We ran ωB97X-D3(BJ) on the activated complex through which WH2(O)F2 and BH3 exchange ligands in the gas phase to form WH3(O)F and BH2F (singlet pathway, elementary step 2 of 2) and found that its B-F distance (bond that the reaction forms) is 1.50 Å and its B-F Mayer bond order (bond that the reaction forms) is 0.70.